Computed values

Hf3VNi4 (space group P4/mmm, no. 123) / LDA (remark: doubtful) / cell volume per atom: 14.1 Å³/atom
CaRhF6 (space group R-3m, no. 166) / SevenNet-0 (machine-learned potential) / E_f: -2.30 eV per atom
Ti2Nb2MoNi (space group P4mm, no. 99), ε_biax = +3% in the (110) plane / HSE06 / mean density of states in a window of roughly ±0.2 eV centred on E_F: 0.767 states/eV per atom
C10H8N2 (space group P2_1/c, no. 14), uniaxial strain ∥ [001]: +3% / HSE06+D3 / computed band-gap energy: 4.22 eV
PbSi5 (space group Fmm2), -2% uniaxial strain along [100] / SevenNet-0 (machine-learned potential) / strain energy: 2.046 meV/atom / uniaxial stress (tension positive): -1.284 GPa
K2CeAg2S4 (space group C2/m, no. 12) / r2SCAN / cell volume per atom: 24.5 Å³/atom
MnFe5Al6 (space group P4/mmm, no. 123) / PBEsol+SOC / computed band-gap energy: 0.00 eV
Li2CuBiS4 (space group I-42m, no. 121) / MS2 (remark: doubtful: it includes the strain energy of another functional's geometry) / E_f: -0.60 eV per atom